| compound | symmetry | case | method | remark | result |
|---|---|---|---|---|---|
| defect complex of an oxygen vacancy and an added nitrogen atom near the a-HfO$_{2}$/a-In$_{3}$GaZn$_{2}$O$_{8}$ heterointerface | - | in the amorphous HfO$_{2}$, 0.1 Å away from interface 1 | HSE06 | one site in one model; a metastable level; includes a wider rearrangement of the stack; this method missed its lab check | trap energy E$_{T}$ − E$_{V}$ for the +4/+3 transition, with respect to the a-In$_{3}$GaZn$_{2}$O$_{8}$ valence band 1.75 eV; trap energy E$_{T}$ − E$_{V}$ for the +3/+2 transition, with respect to the a-In$_{3}$GaZn$_{2}$O$_{8}$ valence band 1.93 eV |
| amorphous In-Ga-Zn oxide (In:Ga:Zn = 1:3:6) | - | O atom (of a hydroxyl; neighbours Ga at 2.01 Å (which has 4 O), Zn at 2.07 Å (4 O), In at 2.27 Å (5 O); H at 1.013 Å; 1.01 Å from the defect) at interstitial H (charge +1; as a hydroxyl; nearest metals Ga at 2.4 Å, In at 2.6 Å, In at 2.6 Å, Zn at 2.7 Å and Zn at 2.9 Å) | r2SCAN ΔSCF | a learned potential made the glass; without the cell's charged background, about 0.2 eV higher per unit of positive charge | O 1s binding energy relative to the average for oxygen in the defect-free film 1.49 eV |
| a free-standing (111) film of 8 cation layers cut from polar orthorhombic (Pca21) Hf0.5Zr0.5O2 | - | polar axis c, Hf and Zr in alternate planes, bare | r2SCAN+rVV10 | not checked against measurements | average net cation charge from Bader analysis in cation layer 1, counted from the face with positive bound charge 2.64 e; average net cation charge from Bader analysis in cation layer 2, counted from the face with positive bound charge 2.67 e; average net cation charge from Bader analysis in cation layer 3, counted from the face with positive bound charge 2.67 e; average net cation charge from Bader analysis in cation layer 4, counted from the face with positive bound charge 2.67 e; average net cation charge from Bader analysis in cation layer 5, counted from the face with positive bound charge 2.67 e; average net cation charge from Bader analysis in cation layer 6, counted from the face with positive bound charge 2.67 e |
| Rh(EtCp)(cod) adsorbed on Rh(111) | - | cod: 1,5-cyclooctadiene | RPBE//rev-vdW-DF2 | the same calculation in rev-vdW-DF2 missed its lab check | adsorption energy E$_{ads}$ (negative = bound) 0.37 eV; ΔE$_{f}$ (vs. Rh(s), CH$_{4}$(g), H$_{2}$(g)) 17.73 eV |
| a-InGaZnO (In:Ga:Zn = 4:2:3) | - | In atom (bonded to 5 O at 2.06 to 2.38 Å), quenched, defect-free, sample ID 4 | r²SCAN | such values missed their lab check, which had only other elements; a learned potential made the glass | ¹¹⁵In nuclear quadrupole coupling constant (C_Q) 100 MHz; asymmetry parameter η of the electric field gradient tensor 0.58 |
| reaction Al(Me-amd)(CH3)* → Al(CH3)* + Me-amd* on Ru(10-15) | - | Me-amd: N,N'-dimethylacetamidinate | harmonic transition-state theory on RPBE//rev-vdW-DF2 | no saddle, as the path falls straight to the products | base-10 logarithm of the forward reaction rate constant in s⁻¹ at 200 °C 13.0; base-10 logarithm of the forward reaction rate constant in s⁻¹ at 300 °C 13.1; base-10 logarithm of the forward reaction rate constant in s⁻¹ at 400 °C 13.1; log10 of the reverse rate coefficient in s⁻¹ per surface site at 300 °C, for unit coverages of the reacting species 6.8 |
| the aqueous oxidation of the Ge-Si bond of Ge(SiH3)(OH)2-SiH3 (a cluster model of SiGe) by Br2 | - | 3 further explicit waters, etchant at 1 mol/L, one-step oxidation | r2SCAN-D4/SMD//B3LYP-D4 | this method missed its lab check; the change with temperature is unreliable; ωB97M-V's barriers for Ge and SiGe are far above those from measured etch rates | log10 of the pseudo-first-order Eyring rate constant per bond in s⁻¹ at 80 °C and 1 mol/L etchant 4.3 |
| a-InGaZnO (In:Ga:Zn = 2:2:1) | - | O atom (bonded to 2 In, 1 Ga and 1 Zn; 3.13 Å from the defect) at interstitial H (charge -1; as H on metal; nearest metals Zn at 1.6 Å, In at 1.9 Å, In at 3.0 Å, Zn at 3.3 Å and Zn at 3.3 Å) | r²SCAN | such values missed their lab check; a learned potential made the glass; usually not the lowest form at this charge; includes a lasting rearrangement of the glass | ¹⁷O quadrupolar coupling constant C_Q -2.31 MHz; asymmetry parameter η of the electric field gradient tensor 0.85 |
| CH$_{3}$CHCH$_{2}$* ⟶ CH$_{2}$CHCH$_{2}$* + H* at the Ni-terminated (100) facet of δ-phase Ni$_{2}$Si (lattice constants b < a < c) | - | - | harmonic transition-state theory on rev-vdW-DF2 | this method missed its lab check on barriers | base-10 logarithm of the forward reaction rate constant in s⁻¹ at 200 °C 6.7; base-10 logarithm of the forward reaction rate constant in s⁻¹ at 300 °C 7.7; base-10 logarithm of the forward reaction rate constant in s⁻¹ at 400 °C 8.4; log10 of the reverse rate coefficient in s⁻¹ per surface site at 300 °C, for unit coverages of the reacting species 8.8; log10 of the probability of reaction per surface impingement from the gas at 300 °C 0.0 |
| ZrCuGe | #62 | r2SCAN-optimized geometry with lattice parameters b < a < c | r2SCAN + Boltzmann transport with a constant relaxation time | this method missed its lab check on Hall coefficients for a constant mean free path | ordinary Hall coefficient R$_{0}$ at 295 K in a weak field parallel to a (negative for electron-like carriers) 4.34 ×10⁻¹⁰ m³/C; 295 K ordinary Hall coeff. (low field, B along b, − for electrons, + for holes) 3.51 ×10⁻¹⁰ m³/C; low-field ordinary Hall coefficient R$_{H}$ at 295 K for B ∥ c 2.98 ×10⁻¹⁰ m³/C; ordinary ⟨R$_{H}$⟩ (295 K, B → 0, orientation average) 3.61 ×10⁻¹⁰ m³/C |
| the reaction CHCHCCCH* → CHCCCH* + CH* on Si-terminated IrSi(011) (axes b < a < c) | - | - | rev-vdW-DF2 | - | length of the breaking C-C bond at the TS 2.26 Å; abs(ν$_{imag}$) at the TS, rigid slab 370 1/cm; Bader charge on the adsorbate in the transition state (net) -1.80 e; zero-point vibrational energy correction to the forward reaction barrier -0.09 eV |
| amorphous InGaZnO$_{4}$ | - | O atom (bonded to 1 In and 3 Zn; 3.30 Å from the defect) at interstitial H (charge -1; as a hydroxyl; nearest metals Zn at 2.4 Å, Zn at 2.6 Å, In at 2.8 Å, In at 2.8 Å and In at 2.9 Å) | r²SCAN | such values missed their lab check; a learned potential made the glass; it may ionize in a larger cell; metals trap two of the electrons, and in HSE06 such forms are almost never as stable as charge +1 | ¹⁷O quadrupolar coupling constant C_Q -1.56 MHz; asymmetry parameter η of the electric field gradient tensor 0.71 |
| antipolar orthorhombic (Pbca) HfO2 with La on 12.5% of the cation sites and Ta on 12.5% of the cation sites | - | stress-free, one quasi-random Hf24La4Ta4O64 cell | LDA | not checked against measurements | calculated band gap (counting any defect levels) 3.16 eV |
| substitutional zirconium at the Hf site in the 180° polarization domain wall lying on (010) in Pca2_1 HfO$_{2}$ | - | with the tetragonal pattern kept and the polar layers in register, at -1% biaxial strain across the polar axis, charge 0, defect at (0, 0, 0) of the non-polar parent's cell, one defect per 53 Å² of wall, wall moving with oxygen staying in its cation tetrahedron | HSE06 on r2SCAN+rVV10 geometries | not checked against measurements | barrier to the wall stepping through the defect in the more favourable direction 0.153 eV; E$_{a}$ for the wall step through the defect, harder direction 0.175 eV; overall migration barrier of the domain wall past the defect in the easier direction 0.217 eV; largest overall uphill energy for the domain wall to get past the defect, harder of the two directions 0.217 eV; total barrier to moving the same area of domain wall with no defect present 0.193 eV |
| Ni at the coincidence interface of Mo(110) with O-terminated α-quartz SiO2(0001) | - | one solute atom per 1.19 nm², matched at 17:6 surface cells, rotated by 4.7°, SiO2 strained by -0.9% and -4.3% | r²SCAN | not checked against measurements; an idealized interface, with no sites tried inside the SiO2; the partner has distorted; the conductor would break within itself first; the fracture surfaces are metastable; the bare oxygen-rich face may have a lower form | solute segregation energy to the free Mo fracture surface relative to a substitutional site in bulk Mo (negative if bound) -2.32 eV |
| polar orthorhombic (Pca21) HfO2 with Y on 6.25% of the cation sites and compensating vacancies on 1.56% of the O sites | - | (001) film at +2% biaxial strain, one quasi-random Hf30Y2O63 cell, single domain, axis 1 the long one and 3 along the polarization as counted from fluorite | r2SCAN+rVV10 | not checked against measurements | elastic constant C$_{11}$ 262 GPa; elastic constant C$_{22}$ 369 GPa; elastic constant C$_{33}$ 356 GPa; elastic constant C$_{23}$ 109 GPa; elastic constant C$_{13}$ 75 GPa; elastic constant C$_{12}$ 82 GPa |
| m-HfO$_{2}$ (-101) slab in vacuum (P21/c, 8 cation layers) | - | 35 Å² surface cell, 1 NH$_{3}$ added to each of the top and bottom faces | r2SCAN+rVV10 | not checked against measurements; sensitive to the arrangement of H | mean cation q$_{Bader}$ (cation layer 7 from the higher-E$_{vac}$ face) 2.65 e; mean cation q$_{Bader}$ (cation layer 8 from the higher-E$_{vac}$ face) 2.59 e |
| 4H-SiC | - | defect pair of substitutional O on the C site and a C vacancy defect, 4H polytype, charge -1, spin 1/2, on the hexagonal site of C and the quasi-cubic site of C, about Cs symmetry, nucleus: Si with 3 C at 1.90 to 1.97 Å and 1 Si at 2.42 Å, 2.42 Å from the atom with the most spin, mean of 2 alike | PBEsol on HSE06 geometries | - | N↑ − N↓ in the atom's Voronoi cell 0.097 electrons |
| diffusion of the Ti vacancy along the (101) twin boundary in C54 TiSi2 | - | axes ordered a < b < c | PBEsol | not checked against measurements | ΔE$_{seg}$ (reference: same defect in bulk TiSi$_{2}$, negative = segregation favored) -0.58 eV |
| diamond cubic Si | #227 | defect pair of a Pt substitutional and a Sn substitutional, μ$_{tot}$(q = +2) = 0 μB, μ$_{tot}$(q = +1) = 1 μB | HSE06 | - | generalized coordinate change ΔQ, charge states +2/+1 2.57 amu^½ Å; maximum displacement of any atom between the q = +2 and q = +1 geometries 0.13 Å |
| 180° domain boundary on (10-10) in wurtzite Al$_{0.870}$La$_{0.130}$N | - | zigzag IDB*, single disorder realization, 216 sites | r2SCAN on r2SCAN+rVV10 geometries | not checked against measurements; the walls aren't all flat | σ$_{DW}$ 186 mJ/m²; average barrier to domain-wall displacement by one step with the wall constrained to stay planar 561 mJ/m² |
| B substituting for Si at the Σ9 (221)[1-10] symmetric tilt grain boundary in fluorite CoSi2 | - | solute coverage of one atom per 1.27 nm² | PBEsol | not checked against measurements | change in ideal work of separation per segregant atom, Rice-Wang thermodynamic model, segregant remaining at its as-fractured site (negative if embrittling) 0.77 eV |
| A15 Nb$_{3}$Pt | #223 | r2SCAN-optimized geometry | LAK | the lattice has imaginary phonons at 295 K in one or more functionals | ballistic conductance per unit area across the (001) plane 0.540 ×10¹⁵ S/m²; ballistic conductance per unit area across the (110) plane 0.559 ×10¹⁵ S/m²; ballistic conductance per unit area across the (111) plane 0.570 ×10¹⁵ S/m² |
| chlorinated rutile TiO2(110), with 2.6 terminal Cl and 2.6 bridging Cl per nm² | - | surface Ti atom (bonded to 5 O; 2.7 Å below the surface's top heavy atom; one of 3 alike) | r2SCAN ΔSCF on r2SCAN+rVV10 geometries | its lab check passed, but had no case like this; its calibration, in a metal, may not carry over; less sure for a transition metal in a compound | Ti 2p3/2 XPS binding energy on the vacuum scale with single-line experimental calibration 464.13 eV |
| Al(CH$_{3}$)F_ads → Al(CH$_{3}$)_ads + F_ads on aluminum-terminated Al$_{3}$Ti(110) | - | - | harmonic transition-state theory on r2SCAN+rVV10//rev-vdW-DF2 | the same calculation in rev-vdW-DF2 missed its lab check on barriers | base-10 logarithm of the forward reaction rate constant in s⁻¹ at 200 °C 6.9; base-10 logarithm of the forward reaction rate constant in s⁻¹ at 300 °C 8.0; base-10 logarithm of the forward reaction rate constant in s⁻¹ at 400 °C 8.7; log10 of the reverse rate coefficient in s⁻¹ per surface site at 300 °C, for unit coverages of the reacting species 11.5 |
| monoclinic P21/c ZrO$_{2}$ doped with 6.25% Ce on the cation sites | - | on a (001) polar-phase template at -3% epitaxial strain, in its own energetically favored orientation, one Zr$_{30}$Ce$_{2}$O$_{64}$ quasirandom configuration | r2SCAN+rVV10 | not checked against measurements; the monoclinic phase is strongly distorted | energy above the polar Pca2_1 film -13.8 meV per formula unit |
| pair of neutral Ca and Pt atoms in vacuum | - | classical trajectories on the repulsive branch of the lowest potential curve found, Pt impinging on stationary Ca, laboratory impact energy | scalar-relativistic r2SCAN | not checked against measurements | stopping cross section due to elastic nuclear collisions at 587 eV 693 eV Å²; stopping cross section due to elastic nuclear collisions at 1760 eV 1340 eV Å²; stopping cross section due to elastic nuclear collisions at 5868 eV 2520 eV Å²; stopping cross section due to elastic nuclear collisions at 17603 eV 3990 eV Å² |
| complexation equilibrium [Co(H$_{2}$O)$_{6}$]²⁺ + C$_{6}$H$_{4}$O$_{2}$²⁻ ⇌ [Co(C$_{6}$H$_{4}$O$_{2}$)(H$_{2}$O)$_{4}$] + 2 H$_{2}$O in water | - | ligand, in any protonation state: catecholate | PBE0-D3(BJ)/SMD//B3LYP-D4 with no outer waters | the same calculation in ωB97M-V/SMD missed its lab check; the method's mean absolute error on like measurements is 8.8 log units | log10 of the complex formation constant at 25 °C 23.8 |
| bare W(110) surface | - | reaction Ta(NtBu)(NMe2)3 → Ta(NtBu)(NMe2)2* + NMe2* (Ta(NtBu)(NMe2)3 = (tert-butylimido)tris(dimethylamido)tantalum) at a full inhibitor layer of aniline (bound by aniline → C6H6N* + ½ H2; 2.0 per nm²), in-plane cell area 1.48 nm² | r2SCAN+rVV10 | - | reacting Ta···N separation at the transition state 2.87 Å; reacting N···W separation at the transition state 3.18 Å |
| Os | #194 | free-standing 2.38 nm thick (0001) film, 11 monolayers, 300 K, transport along [1-100] | PBEsol + non-self-consistent spin-orbit coupling on rescaled r2SCAN geometries | not checked against measurements | width-normalised ballistic conductance for a chemical potential shift of -0.2 eV 36.5 G₀/nm; width-normalised ballistic conductance for a chemical potential shift of -0.1 eV 37.1 G₀/nm; width-normalised ballistic conductance for a chemical potential shift of +0.1 eV 36.8 G₀/nm; width-normalised ballistic conductance for a chemical potential shift of +0.2 eV 37.4 G₀/nm |
| β-Si$_{3}$N$_{4}$(0001) functionalized with NH$_{2}$ at 6.0/nm² and NH at 6.0/nm² | - | band of the scissor of NH2 bonded to Si (one mode per cell) at the reacting site after the step N-H* + SiMe3Cl → N-SiMe3* + HCl, 1.5 nm² per periodic cell | r2SCAN+rVV10 | such values missed their lab check in r2SCAN+rVV10; the product may have lower forms | harmonic wavenumber 1528 1/cm; harmonic wavenumber ν̃ of the deuterated analogue (D instead of H) 1139 1/cm |
| alpha-Ti | - | Zn-vacancy complex, in the lowest-energy configuration along its migration path | PBEsol | a rival form or path lies close; this method missed its lab check | algebraically smallest eigenvalue of P$_{ij}$, the elastic dipole tensor (positive if the crystal expands) -9.2 eV; second-largest principal component of the elastic dipole tensor (positive if the defect expands the lattice) -7.6 eV; highest principal component of the elastic dipole tensor, P$_{max}$ (positive for expansion of the host) -6.0 eV |